| compound | space group | method | ΔE_mix vs. R-3 RbAuC2N2 and R-3 RbAgC2N2 [meV per atom] |
|---|---|---|---|
| Rb3Ag2AuC6N6 | P-1, no. 2 | PBE | -0.545 |